DFT results

Calculations on a surface W atom (bonded to 10 W, and to S of the adsorbate; level with the adsorbate-free surface's top heavy atom; one of 2 alike) beside reacted HexSH (split into C6H13S (on W) and H (on W)) on adsorbate-free W(110) (coverage = 0.88/nm2) with r²SCAN ΔSCF on r²SCAN+rVV10 geometries (remark: its lab check passed, but had no case like this; other products may be lower) yield a W 4f7/2 core-level binding energy (CLBE, Fermi-level reference, aligned to one measured peak) of 31.16 eV, a W 4f7/2 BE shift from the substrate signal of -0.23 eV, a W 4f7/2 BE shift from the substrate line (initial-state part only) of -0.08 eV and a relaxation contribution to the W 4f7/2 chemical shift with respect to the substrate peak of -0.15 eV.